Simulation summary

Compound	System	Theory	Remark	Result
an extra Sb atom in hydrogenated amorphous silicon carbide (SiC:H) with 42% H	Fermi level at mid-gap	r2SCAN+rVV10 on r2SCAN geometries	not checked against measurements; the glass is a bond-switching model	q of the most stable charge state 0.00 e
amorphous In-Ga-Zn oxide (In:Ga:Zn = 10:1:1)	In atom (bonded to 6 O at 2.03 to 2.27 Å), defect-free, quenched sample 7	r2SCAN	such values missed their lab check, which had only other elements; a learned potential made the glass	¹¹⁵In quadrupole coupling C_Q (eQV_zz/h) -101 MHz; asymmetry parameter of the nuclear quadrupole interaction 0.82
decomposition of adsorbed cyclo[CH$_{2}$CH$_{2}$CH$_{2}$CHCHCH] to adsorbed 1,3-cyclohexadiene and adsorbed H on Ir(100)	chd: 1,3-cyclohexadiene	optB88-vdW//rev-vdW-DF2	not checked against measurements	ΔE of reaction with adsorbates at infinite separation -0.48 eV
TiN(100) with 2 O substituted for each N at 8.4 per nm², from the bare surface	recoil ejection of Ti from the surface, Ti atom 0.61 Å below the topmost atom, with 4 Ti-O bonds to the surface, recoil along the outward surface normal, 0.71 nm² cell, 0 K	r2SCAN molecular dynamics	not checked against measurements; the free atom's calculated spin isn't the real one's	threshold energy for recoil ejection 15.1 eV; recoil-threshold to frozen-atom-removal energy ratio 1.00
a-Si$_{3}$N$_{4}$ with 4.3 NH$_{2}$ sites/nm² and 4.3 NH sites/nm²	band of the antisymmetric C-H stretch of CH3 bonded to N (the highest in wavenumber of 3 such; 2 modes per cell) at the reacting site after the step N-H* + Hf(NMe2)4 → N-Hf(NMe2)3* + HNMe2, 1.2 nm² surface cell	r2SCAN+rVV10	such values missed their lab check in r2SCAN+rVV10; one small patch, and a learned potential made the glass; the product may have lower forms	intensity-weighted ⟨ν̃_harm⟩ 3133 cm-1; Morse estimate of the anharmonic vibrational wave number 3004 cm-1; harmonic frequency of the deuterated isotopologue (D replacing H) 2320 cm-1
amorphous phase of In-Ga-Zn-O with 3:1:1 cation stoichiometry	O atom (bonded to 4 In at 2.08 to 2.28 Å), undefected host, quenched structure no. 8	HSE06 on r2SCAN geometries	such values missed their lab check; a learned potential made the glass	oxygen-17 quadrupolar coupling C_Q -1.30 MHz
gaseous MoBr4	name: molybdenum tetrabromide	G0W0@ωB97X-D3(BJ)//ωB97X-D3(BJ)	not checked against measurements	vertical ionization energy from occupied level 7 (counted from the HOMO, degenerate levels as one) 13.0 eV; vertical ionization energy from occupied level 8 (counted from the HOMO, degenerate levels as one) 13.1 eV; vertical ionization energy from occupied level 9 (counted from the HOMO, degenerate levels as one) 24.3 eV; vertical ionization energy from occupied level 10 (counted from the HOMO, degenerate levels as one) 24.5 eV
unsupported (101) nanosheet comprising 6 cationic layers of t-Hf$_{0.5}$Zr$_{0.5}$O$_{2}$ (P42/nmc)	indexed on a 3.6 × 3.6 × 5.2 Å cell, Hf/Zr in alternating planes, bare, 1 Be_Hf + 1 V_O per 45 Å² cell, dopants in the middle layers	r2SCAN+rVV10	not checked against measurements; the doped film is only metastable; the k-mesh can miss a band edge	ionisation energy on the higher-vacuum-level side 7.14 eV; ionization energy (IE) on the side with the lower vacuum energy 6.77 eV; electron affinity of the surface with the higher vacuum level 2.94 eV; electron affinity relative to the lower of the film's two vacuum levels 2.56 eV; calculated band gap (counting any surface states) 4.21 eV